Computed values

Task: estimate the DFT (PBE) result for AuAg2Cu3 [Fmm2].
Answer: heat of formation 0.3 eV atom⁻¹